First-principles data

With LAK on r2SCAN geometries, we obtain for an In atom (bonded to 5 O at 2.06 to 2.29 Å) in amorphous In-Ga-Zn-O (In:Ga:Zn = 10:1:1) (sample 1, generated by quenching, no defect introduced) (remark: such values missed their lab check, which had only other elements; a learned potential made the glass; the sign means little, as η is near 1) a ¹¹⁵In NQCC (C_Q) of 179 MHz.
Calculations on an antipolar Pbca HfO2 (100) slab in vacuum (3 cation layers) (indices defined for lattice constants 10.0, 5.2, 5.0 Å, nothing adsorbed) with HSE06 on r2SCAN+rVV10 geometries (remark: not checked against measurements; it may have no barrier to the lower form; only metastable; the k-mesh can miss a band edge) yield an EEA from the bulk CB edge on the high-vacuum-level side of the film of 2.76 eV and an electron affinity (EA) based on the bulk conduction band edge, on the side where the vacuum level is lower of 2.51 eV.
With HSE06 (partly with r2SCAN force constants) + T-matrix and Boltzmann transport, we obtain for Fe incorporated on the Zn sublattice (FeZn) in GaInZnO4 (space group R3m, #160) (modeled as ordered, 1 x 10^20 defects per cm^3 of charge +2 and 4 unpaired spins, ignoring phonon scattering by free carriers, within the RTA at 300 K) (remark: the same calculation in r2SCAN missed its lab check on dopants that give free carriers; the defect's scattering is probably a little low; leaves out scattering by the defect's spin or reorientation; the real, disordered material conducts heat much less well) a phonon frequency at 50% cumulative lattice thermal conductivity of 1.5 THz and a MFP below which phonons contribute 50% of the lattice thermal conductivity of 240 nm.
Calculations on the gas-phase dissociative ionization e⁻ + MoMeF5 → MoMeF4 + F⁺ + 2 e⁻ with PBE0-D3(BJ)//ωB97X-D3(BJ) (remark: not checked against measurements) yield a thermodynamic energy threshold E_thr at 0 K of 20.56 eV.
With rev-vdW-DF2, we obtain for the band of the C-C stretch of CH3 bonded to C (mixed with the N-C stretch of CH3 bonded to N; 2 modes per cell) at the reacting site after the step O-H* + Hf(NEtMe)4 → O-Hf(NEtMe)3* + HNEtMe on α-cristobalite SiO2(101) slab bearing 4.9 single silanols (≡Si-OH) per square nanometer of surface (computational cell 1.6 nm² in area) (remark: the product may have lower forms) an average length of the stretching bonds of 1.526 Å.
Calculations on MoCl5 adsorbed on a full inhibitor layer of 2,2,6,6-tetramethyl-3,5-heptanedione (enol) (bound by Hthd → C11H19O2* + ½ H2; 1.3 per nm²) on bare Mo(110) (1.54 nm² cell, gas at 10 Pa) with transition-state theory on rev-vdW-DF2//r2SCAN+rVV10 (remark: not checked against measurements; its electronic state is in doubt; with estimated vibrations) yield a log10 of the fractional coverage of physisorbed or chemisorbed intact molecules in equilibrium with the gas at 400 °C, not counting reactions of 0.0.
Calculations on polar o-HfO2 co-doped on the cation sublattice with Y (3.12%) and Nb (3.12%) (no applied stress, one quasirandom Hf30YNbO64 supercell, single-domain homogeneous reversal by way of the T phase (P4_2/nmc)) with PBEsol (remark: the same calculation in r2SCAN+rVV10 missed its lab check; real films switch at far lower fields) yield a theoretical intrinsic coercivity from the steepest slope of the polarization-reversal path, forward of 16.4 MV/cm and an ideal coercive field from the steepest point of the switching energy profile, backward of 16.5 MV/cm.
With LAK on r2SCAN+rVV10 geometries, we obtain for 2H-MoSe2 (P63/mmc) with a substitutional Br_Se density of 5.0×10²⁰ cm⁻³ (1.56% of the Se sublattice) (layered bulk crystal, periodic neutral dopants, pristine r2SCAN+rVV10 cell, no SOC) (remark: not checked against measurements) a host-core-aligned shift of the valence band maximum (VBM) with doping of -0.021 eV, a spectral weight retained by the valence band edge of 99 %, a bromine character of the valence band edge of 0.1 %, an energy shift of the bottom of the conduction band on doping, with the cores of the host atoms lined up of -0.086 eV, a conduction-band-edge spectral weight after doping of 55 % and a Br-projected weight of the conduction-band edge of 2.8 %.
Calculations on the aqueous species Al(H2NSO3)(H2O)5²⁺ (octahedral, singlet, ligand bound by 1 sulfuryl O; ligand, in any protonation state: sulfamate) with ωB97M-V/SMD//B3LYP-D4 with no outer waters yield a HOMO level of -11.216 eV, an orbital energy of the possibly diffuse LUMO of 0.274 eV, an implicit solvation energy of -1020.8 kJ/mol and a dipole moment in the center-of-mass frame of 23.77 D.
With ωB97M-V//ωB97X-D3(BJ), we obtain for gaseous NbFCl2 (name: dichlorofluoroniobium) (remark: not checked against measurements) a vertical ionization energy of 8.52 eV, an adiabatic IP of 8.28 eV, a vertical electron affinity of 1.28 eV, an adiabatic electron affinity Eea of 1.73 eV and a first VDE of the corresponding monoanion of 2.13 eV.
Calculations on the reaction Mo(CO)6 → Mo(CO)5* + CO* at a full inhibitor layer of trimethylamine (bound by NMe3 → C3H8N* + ½ H2; 3.4 per nm²) on pristine W(110) (1.48 nm² surface unit cell, gas-phase pressure of 10 Pa) with transition-state theory on r2SCAN+rVV10 (remark: not checked against measurements; from a constrained structure, not a true saddle; other bonds change too; the inhibitors move aside, over an unknown barrier; the top may be a constrained point on the way into the layer; with estimated vibrations) yield an Arrhenius Ea of the reaction from the adsorbed state at 250 °C of 0.54 eV, a log₁₀ of the Arrhenius prefactor for the surface reaction starting from the adsorbed state, in s⁻¹, at 250 °C of 10.4, a decadic logarithm of the rate coefficient in s⁻¹ for reaction out of the adsorbed state at 250 °C of 5.1, a log10(k_−1/s⁻¹) for the reverse step at 250 °C of -31.2 and a log10 of the reactive sticking probability at 250 °C of -7.6.
Calculations on GaCu2Ba (space group R-3m, #166) with PBEsol yield a lattice parameter a (hexagonal setting) of 4.247 Å and a hexagonal lattice constant c of 16.739 Å.